Computed values

- hydroxylated monoclinic HfO2 (-111) facet with 2.3 terminal OH and 2.3 μ-OH groups per nm², surface Hf atom (bonded to 6 O, and to O of the adsorbate; 1.6 Å below the adsorbate-free surface's top heavy atom; one of 2 alike) beside the adsorbed product of the step O-H* + Ti(OiPr)4 → O-Ti(OiPr)3* + iPrOH, θ = 0.76 nm⁻²: PBEsol ΔSCF on r²SCAN+rVV10 geometries (remark: its lab check passed, but had no case like this; the product may have lower forms; less sure for a transition metal in a compound) Hf 4f7/2 chemical shift referenced to the substrate's own Hf 4f7/2 line 0.09 eV
- SiO2(101) (α-cristobalite, single SiOH: 4.9 nm⁻²), Hf atom (in CH3Cl2HfO; bonded to O and 2 Cl, and to 2 O of the surface) of the adsorbed product of the step O-HfCl3* + MeOH → O-HfCl2(OMe)* + HCl (earlier: HfCl4 binds at O-H and loses Cl as HCl), θ = 0.61 nm⁻²: r²SCAN ΔSCF on r²SCAN+rVV10 geometries (remark: not checked against measurements; the product may have lower forms; less sure for a transition metal in a compound) Hf 4f7/2 chemical shift referenced to the hafnium atom bonded to 4 Cl in the free HfCl4 molecule -1.45 eV, initial-state component of the Hf 4f7/2 binding energy shift with respect to Hf coordinated by 4 Cl atoms in gaseous HfCl4 -0.93 eV, final-state effect on the Hf 4f7/2 core-electron binding energy shift from Hf bonded to 4 Cl in gaseous HfCl4 -0.52 eV